Calculated properties

Formula; Symmetry; Functional; Result
ThBr3Cl; C2/m, monoclinic; r²SCAN+rVV10; "hole DOS effective mass 1.7 m_e; effective density of states in the valence band at room temperature 5.4e+19 per cm³; E(VB) − E(VB−1) 0.21 eV"
InGeF5; Immm, orthorhombic; DFT (r2SCAN); "hole DOS effective mass 3.2 m_e; effective density of states in the valence band at room temperature 1.4e+20 per cm³; E(VB) − E(VB−1) 2.35 eV"
Zn2(O2)F4; Cm, monoclinic; r²SCAN+rVV10; "hole DOS effective mass 12 m_e; effective density of states in the valence band at room temperature 1.1e+21 per cm³; energy separation to the next valence band of the same spin 0.18 eV"
LiBr·2H2O; P2_1/c, monoclinic; r²SCAN+rVV10; "hole DOS effective mass 4.3 m_e; effective density of states in the valence band at room temperature 2.3e+20 per cm³; E(VB) − E(VB−1) 0.00 eV"